Calculated properties

DFT-HSE06 predicts that ErO₈Rb₃V₂ (#164) (-1.2% biaxial strain in the (11-20) plane) (remark: not the ground state) has a highest spin moment of any atom of 2.957 Bohr magnetons.
HSEsol predicts that GeO₄V (#59) has a highest spin moment of any atom of 1.017 Bohr magnetons.